Simulation summary

* decomposition of the SiF adsorbate to F and Si adatoms on rhodium (100): harmonic transition-state theory on rev-vdW-DF2 (remark: this method missed its lab check on barriers) 200 °C forward rate constant, log10(k/s⁻¹) -9.2, 300 °C forward rate constant, log10(k/s⁻¹) -5.3, 400 °C forward rate constant, log10(k/s⁻¹) -2.6, log10 of the site-normalized backward rate constant in s⁻¹ at unit coverages, 300 °C 7.1
* Al(C2H5)3* → Al(C2H5)2* + C2H5* on the Al/Cu-terminated θ-CuAl2(101) surface: harmonic transition-state theory on RPBE//rev-vdW-DF2 (remark: it probably has a faster way to split; no saddle, as the path falls straight to the products) 200 °C forward rate constant, log10(k/s⁻¹) 11.3, 300 °C forward rate constant, log10(k/s⁻¹) 11.4, 400 °C forward rate constant, log10(k/s⁻¹) 11.5, log10 of the site-normalized backward rate constant in s⁻¹ at unit coverages, 300 °C 6.0, log₁₀ of the surface reaction probability per collision from the gas phase at 300 °C -7.7
* acac ligand detachment from Mo(acac)3* to give Mo(acac)2* + acac* on Mo(110) with H preadsorbed at 9.1 × 10¹⁴ atoms/cm², 1.75 nm² cell, acac: acetylacetonate: harmonic transition-state theory on RPBE//rev-vdW-DF2 (remark: may be too fast, as any rise to the separated fragments isn't counted) 200 °C forward rate constant, log10(k/s⁻¹) 10.7, 300 °C forward rate constant, log10(k/s⁻¹) 11.1, 400 °C forward rate constant, log10(k/s⁻¹) 11.4, common logarithm of the reaction probability per surface collision from the gas phase at 300 °C, layer blocking not included -7.2
* decomposition of adsorbed Si2H6 to adsorbed SiH3SiH2 and adsorbed H on silicon-terminated NbSi2(10-12) with 13.7 preadsorbed silicon atoms per square nanometer, cell cross-section 1.53 nm^2: harmonic transition-state theory on optB88-vdW//rev-vdW-DF2 (remark: the same calculation in rev-vdW-DF2 missed its lab check on clean surfaces' barriers; the layer has a lower arrangement that the search missed) 200 °C forward rate constant, log10(k/s⁻¹) 4.2, 300 °C forward rate constant, log10(k/s⁻¹) 5.5, 400 °C forward rate constant, log10(k/s⁻¹) 6.4, log10 of the site-normalized backward rate constant in s⁻¹ at unit coverages, 300 °C -2.3, log₁₀ of the surface reaction probability per collision from the gas phase at 300 °C -5.1